Computed values

Crystal  Space group  Theory  Result
HgCd2S3  Cc  r2SCAN meta-GGA  magnetic moment per atom 0.00 Bohr magnetons per atom
tetragonal ordered Mg0.25Cd0.25Zn0.5Te  I-42m  HSE06 hybrid DFT  mean atomic volume 31.7 Å³ per atom